Calculated properties

Within r2SCAN+rVV10, InLiTeS (Cc, #9) is found to have a cell volume per atom of 27.2 A^3/atom. trigonal TbH3 was studied in r²SCAN, where its cell volume per atom equals 9.7 A^3/atom. CmIr3P (I4mm, #107) was studied in r²SCAN, where its cell volume per atom equals 16.9 A^3/atom. AgGa5Se8 (P-42m) was studied in r2SCAN+rVV10, where its 4d orbital population per Ag atom (occupied states) equals 9.8, its barycentre of the filled part of the Ag 4d band referenced to the valence band edge E_v equals -3.34 eV, its 4s orbital population per Ga atom (occupied states) equals 1.0, its barycentre of the filled part of the Ga 4s band referenced to the valence band edge E_v equals -7.78 eV, its 4p orbital population per Ga atom (occupied states) equals 1.7 and its 4p orbital population per Se atom (occupied states) equals 4.5. W5V4Nb (P4/mmm, #123) was studied in r²SCAN, where its 4d orbital population per Nb atom (occupied states) equals 4.3, its band center ε_4d − E_F of occupied Nb states equals -2.28 eV, its 3d orbital population per V atom (occupied states) equals 3.9, its band center ε_3d − E_F of occupied V states equals -1.59 eV, its 5d orbital population per W atom (occupied states) equals 5.0 and its band center ε_5d − E_F of occupied W states equals -2.15 eV. HfTeSe (C2/m, #12) was studied in HSE, where its computed direct band gap equals 0.57 eV, its computed energy gap including spin-orbit interaction equals 0.14 eV and its computed direct band gap with SOC equals 0.39 eV. Within r²SCAN, PdSiSb (P21/c, #14) is found to have a 5p orbital population per Sb atom (occupied states) of 3.2 and a band center ε_5p − E_F of occupied Sb states of -3.31 eV. Within r²SCAN, Cu2NiY8 (C2/m, #12) is found to have a cell volume per atom of 25.8 A^3/atom. Within r²SCAN, NaHoWO8Se (I-4, #82) (remark: 4f levels left out) is found to have a computed VBM–CBM gap of 4.83 eV. BiBeF5 (C2/c) was studied in r²SCAN, where its energy above hull (E_hull) equals 83 meV per atom, its E_coh equals 4.41 eV atom⁻¹, its crystal density equals 4.64 g/cc and its E_form (SOC) equals -2.822 eV atom⁻¹. C10H8Br2CdN2 (Pban, #50) was studied in r2SCAN+rVV10, where its K_0 equals 21 GPa. PtRhMnTa (Pmmm, #47) was studied in r²SCAN, where its K_0 equals 227 GPa. Zn2AuMgSr (Imm2, #44) was studied in r²SCAN, where its electric field gradient V_zz at Sr equals 3.95 ×10²¹ V/m², its EFG asymmetry parameter η at the Sr site equals 0.06, its Sr NQCC (absolute value) equals 29.1 MHz, its position of the highest-frequency peak in the strontium NQR spectrum equals 4.85 MHz, its electric field gradient V_zz at Mg equals 0.48 ×10²¹ V/m² and its EFG asymmetry parameter η at the Mg site equals 0.87. Within r2SCAN+rVV10, ReAg2CsBr8 (P-1, #2) is found to have a DOS at E_F with SOC of 0.38 per eV per atom. Ba2PdZn7 (P-4m2) was studied in r²SCAN, where its plasma frequency ω_p equals 4.17 eV, its rms Fermi velocity ⟨v_F²⟩^(1/2) equals 4.83 ×10⁵ m/s, its ρλ equals 15.1 ×10⁻¹⁶ Ω m², its minimum plasma frequency equals 3.41 eV, its largest principal plasma frequency equals 4.51 eV and its resistivity–mean free path product along the best axis equals 12.9 ×10⁻¹⁶ Ω m². Within r²SCAN, Fe2Co (P4/mmm) is found to have a mean ε2 over 800–2500 nm (interband only, no Drude term) of 23. Within r2SCAN+U, VFeEu2O6 (P21/c, #14) is found to have a m(Eu) of 6.31 μB, a m(Fe) of -3.94 μB and a m(V) of 0.76 μB. RhNiCaGe2 (I-4m2, #119) was studied in r²SCAN, where its color coordinate L* equals 71, its colour parameter a* equals 8, its colour coordinate b* equals -1 and its C*_ab equals 8. Within HSE, SnP4O11 (Cmce) is found to have a computed VBM–CBM gap of 5.83 eV. Fe3Ti2Si (P63/mmc, #194) was studied in r²SCAN, where its m(Ti) equals -0.83 μB and its m(Fe) equals 2.14 μB. Within r²SCAN, MgLiF3 (R3c, #161) is found to have a hole effective mass m_h* in the (001) plane of 13 m_0 and a c-axis hole effective mass of 4.2 m_0. Sn-119 Mossbauer data on Sn5Pt5Zr4Sc (R3m, #160) was studied in r²SCAN, where its site-averaged isomer shift δ_IS (CaSnO3 or SnO2 reference) equals 1.51 mm/s. Cu2CeTlF8 (I422, #97) was studied in HSE, where its computed VBM–CBM gap equals 1.90 eV. Within r²SCAN, Zn4Y3Ge4 (Immm, #71) is found to have a maximum ρλ over the transport axes of 26.4 ×10⁻¹⁶ Ω m².